Computed values

single-layer GeS with the SnS-type structure, at -2% strain along the zigzag axis with the other axis held, in a form with no polar shift, on the polar form's lattice | PBEsol (remark: not checked against measurements) | energy relative to the polar form: 101.80 meV per 4-atom cell
an SnS-type monolayer of SnTe, at -2% strain along the armchair axis with the other axis held, in a form with no polar shift, on the polar form's lattice | r²SCAN+rVV10 (remark: not checked against measurements) | energy relative to the polar form: 2.97 meV per 4-atom cell
1L-SnS (SnS-type), at +2% strain along the zigzag axis with the other axis held, in a form with the polar displacement turned along the zigzag axis, on the polar form's lattice | PBEsol (remark: not checked against measurements) | energy relative to the polar form: -3.39 meV per 4-atom cell